Calculations on hexagonal ordered IrSn$_{0.5}$Ge$_{0.5}$ (#187) (3/3 superlattice) with DFT (PBEsol) yield a density of states within about 0.4 eV of the Fermi level of 0.396 states/eV per atom.